First-principles data

- substitutional F on the O site in amorphous In-Ga-O (In:Ga = 1:1), in place of an O atom that was bonded to Ga at 1.88 and 1.90 Å and In at 2.18 Å, Fermi level at the bottom of the conduction band, with 1/2 F2 and 1/2 O2 as references: DFT-HSE06 (remark: a learned potential made the glass; not checked against measurements; one site in one model; a lower form exists; may include the glass's own relaxation; it settled at another place or with other bonds) E_f (q = +1) -0.90 eV
- Ti(C6H6)2(NH3) adsorbed on TiN(100) exposing both N and Ti atoms: r2SCAN+rVV10//rev-vdW-DF2 (remark: the same calculation in rev-vdW-DF2 missed its lab check) formation energy referenced to solid Ti and gas-phase CH4, NH3 and H2 13.15 eV
- Si-on-Hf substitutional defect near the amorphous HfO2/amorphous In3GaZn2O8 heterointerface, 2.5 Å into the amorphous HfO2 from interface 1, at a site bonded to 8 O, Fermi level at the VBM of amorphous In3GaZn2O8, against Si and hcp Hf: DFT-HSE06 (remark: one site in one model; not converged with the cell's size; a hybrid's energy for a metal is a doubtful reference; not checked against measurements) E_f (q = +4) 0.67 eV, E_f (q = +3) 1.05 eV, E_f (q = 0) 3.38 eV
- substitutional Ga on the Al site near the interface of Al2O3 on cation-terminated In0.5Ga0.5As(001), 2.0 Å into the amorphous Al2O3 from interface 2, the lower cation-terminated (001) face of In0.5Ga0.5As against Al2O3, at a site bonded to 4 O, Fermi level at the VBM of In0.5Ga0.5As, against α-Ga and fcc Al: DFT-HSE06 (remark: one site in one model; includes a wider rearrangement of the stack; a hybrid's energy for a metal is a doubtful reference; not checked against measurements) E_f (q = 0) 2.43 eV
- CHCHCHCHCH adsorbed on Ir(100): rev-vdW-DF2 (remark: this method missed its lab check; some starts fell apart, so it may be short-lived) formation energy relative to CH4(g) and H2(g) 3.21 eV
- an O vacancy in amorphous In-Hf-Zn oxide (In:Hf:Zn = 3:1:2), mean over sites, Fermi level at the conduction band minimum, against ½O2: DD-PBE0 (remark: a learned potential made the glass; not checked against measurements; some of its traps are shallow in r2SCAN, and may ionise in a larger cell; at some sites another trap is over 1 eV lower) E_f (q = 0) 3.75 eV
- NH2NH adsorbed on Rh(100): r2SCAN+rVV10//rev-vdW-DF2 (remark: the same calculation in rev-vdW-DF2 missed its lab check) formation energy relative to NH3(g) and H2(g) 0.30 eV
- one absorbed water molecule (undissociated or split into a hydroxyl pair) in an amorphous oxide with cation ratio In:Ga:Zn = 1:1:4, averaged over sites on void surfaces, EF at the CBM, vs H₂O(g): DFT-HSE06 (remark: a learned potential made the glass; not checked against measurements, and a related check on crystals missed; without dispersion) E^f(q = 0) for the non-dissociated molecule -0.46 eV